DFT results

[r2SCAN+rVV10] otherwise H-passivated Si(001)-(2×1) surface, band of the bend of GeH bonded to Ge and two Si (2 modes per cell) at the reacting site after the step SiH3CH3(g) → SiH2CH3* + H* (at the two atoms of one dimer (bare Ge and bare Ge)), slab model with a cell area of 2.4 nm² (remark: the product may have lower forms): intensity-weighted band center in the harmonic approximation = 567 cm⁻¹, harmonic frequency ω of the deuterated analog (D for H) = 405 cm⁻¹
[r2SCAN] alpha-quartz SiO2 (P3221), C on Si's site next to Ga on Si's site, charge 0, C1 symmetry, local vibrational mode: the highest of 2, mainly a stretch of O-C (remark: its lab check passed, but had no case like this): harmonic vibrational frequency = 1634 cm⁻¹, harmonic vibrational wavenumber after ¹²C → ¹³C isotopic substitution of the defect's C = 1592 cm⁻¹, ω_harm (¹⁶O→¹⁸O, one O at 1.24 Å from defect C) = 1609 cm⁻¹
[r2SCAN+rVV10] OH-covered monoclinic HfO2(-111) (2.3 terminal OH nm⁻², 2.3 bridging OH nm⁻²), band of the torsion of CH3 bonded to N (mixed with the skeletal bend at Si bonded to two C, N and O; the higher in wavenumber of 2 such; one mode per cell) at the reacting site after the step O-H* + SiMe2(NMe2)2 → O-SiMe2(NMe2)* + HNMe2, slab model with a cell area of 1.3 nm² (remark: such values missed their lab check in r2SCAN+rVV10; the product may have lower forms): harmonic frequency = 355 cm⁻¹